{"formula": "Rh(cyclo[C(CHCH₃)CHCHCHCH])(chd)* dissociation on Rh(100) (forming Rh(chd)* + cyclo[C(CHCH₃)CHCHCHCH]*)", "case": "chd: 1,3-cyclohexadiene", "xc": "harmonic transition-state theory on rev-vdW-DF2", "remark": "this method missed its lab check on barriers; the barrier may be far too high, as the path may not begin at the reactant's lowest pose; the path may not begin at the reactant's pose; DFT didn't follow the whole path", "log10 of the reverse rate coefficient in s⁻¹ per surface site at 300 °C, for unit coverages of the reacting species": 7.4}